Computed values

HSE06 run on SrCaTi2O6 (space group Imm2) (remark: doubtful: it includes the strain energy of another functional's geometry) finished: energy of mixing from CaTiO3 and SrTiO3 in the Imma structure = 9.248 meV/atom